At the SevenNet-l3i5 (machine-learned potential) level, WTeMo2O12 [I4mm] (remark: doubtful: the cell and its end members may not have kept one structure) shows a formation energy referenced to the P4mm phases of WMoO₆ and TeMoO₆ of -3.500 meV per atom.